Calculated properties

AlPt$_{2}$TiLa [I$\bar{4}$m2] (lattice parameters set to SrTiPt$_{2}$Al values) was studied in r2SCAN meta-GGA, where its avg. NN distance r$_{NN}$ equals 2.721 angstrom and its ⟨d⟩ from the La site to its 16 NNs equals 3.411 angstrom.

Al$_{2}$InP$_{2}$As [I$\bar{4}$m2] ((110) biaxial strain, ε = -4.5%) was studied in WC, where its strain energy equals 34.27 meV/atom and its mean in-plane normal stress in the tension-positive convention equals -5.548 GPa.

Within DFT-LDA, ε1-Cu$_{3}$Ge [Pmmn] (+1.5% (001) biaxial strain, out-of-plane dimension fixed) is found to have a density of states within about 0.2 eV of the Fermi energy of 0.275 states/eV per atom.

Within AM05, Sr2Pd [I4/mmm] (remark: without LO-TO splitting) is found to have a highest optical phonon frequency at Γ of 135 cm⁻¹.